## a-Si$_{3}$N$_{4}$ surface at coverages of 4.3 nm⁻² for NH$_{2}$ and 4.3 nm⁻² for NH, C atom (in CO2; bonded to 2 O, and to N of the surface) of reacted CO2 (turned into CH2NO2 (with NH2 from the slab, on Si)), coverage 0.86 per nm²
PBEsol ΔSCF on r²SCAN+rVV10 geometries results
remark: its lab check passed, but had no case like this; one small patch, and a learned potential made the glass; the surface is metastable, as it has a lower form; other products may be lower; less sure, as electrons probably drifted into a level that the hole pulls down
core-level C 1s binding energy (from the vacuum level of the adsorbate-free surface, calibrated to one measured line): 293.93 eV

## bare W(110), C atom (in C5MoO5; bonded to O and Mo; one of 3 alike) of reacted Mo(CO)6 (split into C5MoO5 (on W) and CO (on W)), coverage 0.88 per nm²
PBEsol ΔSCF on r²SCAN+rVV10 geometries results
remark: its lab check passed, but had no case like this; other products may be lower
core-level C 1s binding energy (from the Fermi level, calibrated to one measured line): 285.93 eV

## gaseous (1,3-cyclohexadiene)(methylcyclopentadienyl)iridium (Ir(MeCp)(chd)), C atom (bonded to H, 2 C and Ir; C-C 1.42 to 1.43 Å, C-Ir 2.27 Å; one of 2 alike), isolated molecule
PBEsol ΔSCF on r²SCAN+rVV10 geometries results
remark: its lab check passed, but lacked some of these elements
core-level C 1s binding energy (from the vacuum level, calibrated to one measured line): 290.17 eV
core-level C 1s binding-energy shift (relative to C bonded to 4 H in gaseous CH4): -0.67 eV

## bare MgO(100) surface, C atom (bonded to 3 H and N; one of 2 alike) of intact adsorbed SiMe3(NMe2), coverage 0.71 per nm²
PBEsol ΔSCF on r²SCAN+rVV10 geometries results
remark: its lab check passed, but had no case like this
core-level C 1s binding energy (from the vacuum level of the adsorbate-free surface, calibrated to one measured line): 290.52 eV

## bare RuAl(110) surface, C atom (in CH3; bonded to 3 H, and to 2 Ru of the surface) of reacted SiHMe3 (split into C2H6Si (on Ru), H (on Ru) and CH3 (on Ru)), coverage 1.00 per nm²
RPBE ΔSCF on r²SCAN+rVV10 geometries results
remark: its lab check passed, but had no case like this; other products may be lower
core-level C 1s binding energy (from the Fermi level, calibrated to one measured line): 283.82 eV

## amorphous SiO$_{2}$ surface at a coverage of 4.1 OH per nm², C atom (in C2H7OSi; bonded to 3 H and Si; one of 2 alike) of the adsorbed product of the step O-SiMe2(NMe2)* + H2O → O-SiMe2(OH)* + HNMe2 (earlier: SiMe2(NMe2)2 binds at O-H and loses NMe2 as HNMe2), coverage 0.69 per nm²
PBEsol ΔSCF on r²SCAN+rVV10 geometries results
remark: its lab check passed, but had no case like this; one small patch, and a learned potential made the glass; the surface is metastable, as it has a lower form; the product may have lower forms
core-level C 1s binding energy (from the vacuum level of the adsorbate-free surface, calibrated to one measured line): 289.97 eV

## gaseous butanol (BuOH), C atom (bonded to 2 H and 2 C; C-C 1.51 to 1.52 Å), isolated molecule
PBEsol ΔSCF on r²SCAN+rVV10 geometries results
core-level C 1s binding energy (from the vacuum level, calibrated to one measured line): 290.55 eV
core-level C 1s binding-energy shift (relative to C bonded to 4 H in gaseous CH4): -0.29 eV

## clean Cu(111), C atom (in C4H13AlN; bonded to 3 H and C) of reacted AlH3(NEtMe2) (split into C4H13AlN (on Cu) and H (on Cu)), coverage 1.14 per nm²
RPBE ΔSCF on r²SCAN+rVV10 geometries results
remark: its lab check passed, but had no case like this; other products may be lower; the hole is probably overscreened in this small cell
core-level C 1s binding energy (from the Fermi level, calibrated to one measured line): 285.45 eV

## hydroxylated anatase TiO2(001), with 4.7 terminal OH per nm², C atom (in C2H5Zn; bonded to 2 H, C and Zn) of the adsorbed product of the step O-H* + ZnEt2 → O-ZnEt* + C2H6, coverage 0.78 per nm²
PBEsol ΔSCF on r²SCAN+rVV10 geometries results
remark: its lab check passed, but had no case like this; the real surface's full reconstruction is left out; the product may have lower forms
core-level C 1s binding energy (from the vacuum level of the adsorbate-free surface, calibrated to one measured line): 289.06 eV

## Ru(0001), with a full layer of H in fcc hollows, C atom (bonded to 3 H, and to 3 Ru of the surface) of intact adsorbed CH2, coverage 0.99 per nm²
PBEsol ΔSCF on r²SCAN+rVV10 geometries results
remark: a bond of the surface opens
core-level C 1s binding energy (from the Fermi level, calibrated to one measured line): 284.05 eV

## hydroxylated m-HfO$_{2}$($\bar{1}$11) with terminal and bridging OH coverages of 2.3 and 2.3 nm⁻², C atom (bonded to 2 H and 2 C; one of 2 alike) of intact adsorbed butanal, coverage 0.76 per nm²
HSE06 ΔSCF on r²SCAN+rVV10 geometries results
remark: its lab check passed, but had no case like this; a bond of the surface opens
core-level C 1s binding energy (from the vacuum level of the adsorbate-free surface, calibrated to one measured line): 289.70 eV

## bare Rh(111), C atom (bonded to 3 H and Si; one of 2 alike) of intact adsorbed SiMe2(NMe2)2, coverage 1.01 per nm²
r²SCAN ΔSCF on r²SCAN+rVV10 geometries results
remark: its lab check passed, but had no case like this; the hole is probably overscreened in this small cell
core-level C 1s binding energy (from the Fermi level, calibrated to one measured line): 284.49 eV

## uncovered (111) face of CoSi$_{2}$ with a terminal silicon–cobalt–silicon trilayer, C atom (in C2H5; bonded to 3 H and C; one of 2 alike) of reacted AlEt3 (split into C2H5Al (on Co and Si) and 2 × C2H5 (on Si)), coverage 0.91 per nm²
r²SCAN ΔSCF on r²SCAN+rVV10 geometries results
remark: its lab check passed, but had no case like this; other products may be lower
core-level C 1s binding energy (from the Fermi level, calibrated to one measured line): 284.14 eV

## gaseous (3-dimethylaminopropyl)dimethylindium (InMe2(dmp)), C atom (bonded to 2 H and 2 C), isolated molecule
PBEsol ΔSCF on r²SCAN+rVV10 geometries results
remark: its lab check passed, but lacked some of these elements
core-level C 1s binding energy (from the vacuum level, calibrated to one measured line): 290.43 eV
core-level C 1s binding-energy shift (relative to C bonded to 4 H in gaseous CH4): -0.41 eV

## fluorinated wurtzite ZnO(10-10), with 11.9 F per nm², C atom (in CHO2; bonded to H and 2 O) of reacted HCOOH (split into CHO2 (on Zn) and H (on O)), coverage 0.75 per nm²
r²SCAN ΔSCF on r²SCAN+rVV10 geometries results
remark: its lab check passed, but had no case like this; the surface is metastable, as it has a lower form; other products may be lower; less sure, as electrons probably drifted into a level that the hole pulls down
core-level C 1s binding energy (from the vacuum level of the adsorbate-free surface, calibrated to one measured line): 295.22 eV

## gaseous bis(acetylacetonato)palladium (Pd(acac)2), C atom (bonded to O and 2 C; one of 4 alike), isolated molecule
RPBE ΔSCF on r²SCAN+rVV10 geometries results
remark: its lab check passed, but lacked some of these elements
core-level C 1s binding energy (from the vacuum level, calibrated to one measured line): 291.77 eV
core-level C 1s binding-energy shift (relative to C bonded to 4 H in gaseous CH4): 0.93 eV

## gaseous benzotriazole, C atom (bonded to N and 2 C; C-N 1.38 Å, C-C 1.40 to 1.41 Å), isolated molecule
r²SCAN ΔSCF on r²SCAN+rVV10 geometries results
core-level C 1s binding energy (from the vacuum level, calibrated to one measured line): 291.17 eV
core-level C 1s binding-energy shift (relative to C bonded to 4 H in gaseous CH4): 0.33 eV
initial-state part of the C 1s shift (relative to C bonded to 4 H in gaseous CH4): 1.64 eV
final-state (screening) part of the C 1s shift (relative to C bonded to 4 H in gaseous CH4): -1.31 eV

## bare AlN(10-10), C atom (in C5H7O2; bonded to O and 2 C, and to N of the surface) of reacted acetylacetone (enol) (split into C5H7O2 (on Al and N) and H (on N)), coverage 1.08 per nm²
HSE06 ΔSCF on r²SCAN+rVV10 geometries results
remark: its lab check passed, but had no case like this; other products may be lower
core-level C 1s binding energy (from the vacuum level of the adsorbate-free surface, calibrated to one measured line): 291.63 eV

## Mo(110), with half a layer of O in threefold hollows (2×1), C atom (bonded to 3 H and Al, and to Mo of the surface) of intact adsorbed AlMe3, coverage 0.89 per nm²
RPBE ΔSCF on r²SCAN+rVV10 geometries results
remark: its lab check passed, but had no case like this; at best metastable, as a reacted form is lower
core-level C 1s binding energy (from the Fermi level, calibrated to one measured line): 283.41 eV

## gaseous isobutene, C atom (bonded to 3 C), isolated molecule
RPBE ΔSCF on r²SCAN+rVV10 geometries results
core-level C 1s binding energy (from the vacuum level, calibrated to one measured line): 290.65 eV
core-level C 1s binding-energy shift (relative to C bonded to 4 H in gaseous CH4): -0.19 eV

## p(2×2)-O/Ir(111) (0.25 ML, fcc hollow), C atom (bonded to 3 H and C; 2.4 Å above the adsorbate-free surface's top heavy atom) of intact adsorbed C2H6, coverage 0.98 per nm²
PBEsol ΔSCF on r²SCAN+rVV10 geometries results
core-level C 1s binding energy (from the Fermi level, calibrated to one measured line): 283.85 eV

## bare C54-TiSi2(001), C atom (bonded to O and W; C-O 1.14 Å, C-W 2.08 Å) of intact adsorbed W(CO)6, coverage 0.64 per nm²
PBEsol ΔSCF on r²SCAN+rVV10 geometries results
remark: its lab check passed, but had no case like this; the thin slab distorts; the surface is metastable, as it has a lower form; at best metastable, as a reacted form is lower
core-level C 1s binding energy (from the Fermi level, calibrated to one measured line): 286.32 eV

## clean amorphous InGaZnO$_{4}$ surface, C atom (in C6H15InN; bonded to 2 H, C and In) of reacted (3-dimethylaminopropyl)dimethylindium (split into C6H15InN (on O) and CH3 (on In)), coverage 0.86 per nm²
HSE06 ΔSCF on r²SCAN+rVV10 geometries results
remark: its lab check passed, but had no case like this; one small patch, and a learned potential made the glass; other products may be lower
core-level C 1s binding energy (from the vacuum level of the adsorbate-free surface, calibrated to one measured line): 289.70 eV

## Si(100)-p(2×2) (clean, buckled dimers), C atom (bonded to H and 2 C, and to Si of the surface) of intact adsorbed Pt(MeCp)Me3, coverage 0.85 per nm²
HSE06 ΔSCF on r²SCAN+rVV10 geometries results
remark: its lab check passed, but had no case like this; partly dissociated, with a bond stretched by over 18%; at best metastable, as a reacted form is lower
core-level C 1s binding energy (from the vacuum level of the adsorbate-free surface, calibrated to one measured line): 289.54 eV

## gaseous isopropoxodimethylaluminium dimer ([AlMe2(OiPr)]2), C atom (bonded to 3 H and C; one of 4 alike), isolated molecule
PBEsol ΔSCF on r²SCAN+rVV10 geometries results
remark: its lab check passed, but lacked some of these elements
core-level C 1s binding energy (from the vacuum level, calibrated to one measured line): 290.67 eV
core-level C 1s binding-energy shift (relative to C bonded to 4 H in gaseous CH4): -0.17 eV

## bare NiAl(110) surface, C atom (bonded to 3 H and C; one of 4 alike) of intact adsorbed Si(OEt)4, coverage 1.08 per nm²
r²SCAN ΔSCF on r²SCAN+rVV10 geometries results
remark: its lab check passed, but had no case like this; partly dissociated, with a bond stretched by over 18%; the hole is probably overscreened in this small cell
core-level C 1s binding energy (from the Fermi level, calibrated to one measured line): 285.05 eV

## bare TiN(100) surface, C atom (in C3H9Si; bonded to 3 H and Si, and to Ti of the surface) of reacted SiMe3Cl (split into C3H9Si (on N and Ti) and Cl (on Ti)), coverage 0.86 per nm²
PBEsol ΔSCF on r²SCAN+rVV10 geometries results
remark: its lab check passed, but had no case like this; other products may be lower
core-level C 1s binding energy (from the Fermi level, calibrated to one measured line): 284.99 eV

## amorphous Al$_{2}$O$_{3}$ surface at a coverage of 7.2 OH per nm², C atom (bonded to 2 H, C and Ga; one of 3 alike) of intact adsorbed GaEt3, coverage 0.90 per nm²
PBEsol ΔSCF on r²SCAN+rVV10 geometries results
remark: its lab check passed, but had no case like this; one small patch, and a learned potential made the glass; the surface is metastable, as it has a lower form
core-level C 1s binding energy (from the vacuum level of the adsorbate-free surface, calibrated to one measured line): 288.42 eV

## gaseous ethylbenzene (PhEt), C atom (bonded to H and 2 C; the highest in binding energy of 3 such; one of 2 alike), isolated molecule
RPBE ΔSCF on r²SCAN+rVV10 geometries results
core-level C 1s binding energy (from the vacuum level, calibrated to one measured line): 290.01 eV
core-level C 1s binding-energy shift (relative to C bonded to 4 H in gaseous CH4): -0.83 eV

## bare Si0.5Ge0.5(100), with buckled dimers (p(2×2)), C atom (bonded to 2 O and C) of intact adsorbed acetic acid, coverage 0.82 per nm²
PBEsol ΔSCF on r²SCAN+rVV10 geometries results
remark: one random arrangement of the alloy; less sure, as electrons probably drifted into a level that the hole pulls down
core-level C 1s binding energy (from the vacuum level of the adsorbate-free surface, calibrated to one measured line): 293.20 eV

## Ge(100)-p(2×2) (clean, buckled dimers), C atom (bonded to 2 O and C) of intact adsorbed acetic acid, coverage 0.78 per nm²
HSE06 ΔSCF on r²SCAN+rVV10 geometries results
remark: less sure, as electrons probably drifted into a level that the hole pulls down
core-level C 1s binding energy (from the vacuum level of the adsorbate-free surface, calibrated to one measured line): 293.72 eV

## gaseous tris(dimethylamido)indium (In(NMe2)3), C atom (bonded to 3 H and N; one of 6 alike), isolated molecule
r²SCAN ΔSCF on r²SCAN+rVV10 geometries results
remark: its lab check passed, but lacked some of these elements
core-level C 1s binding energy (from the vacuum level, calibrated to one measured line): 290.94 eV
core-level C 1s binding-energy shift (relative to C bonded to 4 H in gaseous CH4): 0.10 eV
initial-state part of the C 1s shift (relative to C bonded to 4 H in gaseous CH4): 0.95 eV
final-state (screening) part of the C 1s shift (relative to C bonded to 4 H in gaseous CH4): -0.85 eV